Simulation summary

α-CsReO4 [I41/amd] by HSE06 -> theoretical band gap 5.89 eV